Simulation summary

germanium monosulfide (GeS) (space group R3m), (0001) biaxial strain, ε_∥ = -4.5%, ε_⊥ = 0 by RPBE (remark: doubtful: it relaxed to a cell whose proportions differ from the given one's by over 8%) -> theoretical band gap 0.00 eV; vs experimental value: unstrained GeS (Pnma): band gap = 1.6 eV
silicon disulfide (SiS₂) (space group Ibam), at a pressure of 8 GPa by HSE06@PBE -> theoretical band gap 3.04 eV